Computed values

At the DFT-HSE06 level, AgInSb2 (Pmm2) (remark: doubtful: it relaxed to a cell whose proportions differ from the given one's by over 8%) shows a lowest zone-center optical phonon frequency (negative if imaginary) of -56.96 cm^-1.

At the rVV10 level, HfMoSe3Te (P3m1) shows a bulk modulus K of 42 GPa.